Computed values

According to DFT (r2SCAN), a Ga substitutional on Ta in perovskite TaKO3 (1 in 8) has a substitutional energy of 8.82 eV.
At the DFT (r2SCAN) level, a neutral vacant Ta site in Pd6TaMg in #123 (32-atom cell) shows a mean outward relaxation of the nearest neighbours around the defect of 0.011 angstrom and a largest displacement magnitude among host-lattice atoms of 0.027 angstrom.